r²SCAN+rVV10 predicts that a N substitutional on Sb in ordered Ga<sub>0.5</sub>Al<sub>0.5</sub>Sb in P-4m2, #115 (atomically ordered alloy) has a distance from the N atom to its nearest neighbour, Al (charge -2) of 1.84 Å and a displacement of the N atom from the lattice site (charge -2) of 0.80 Å.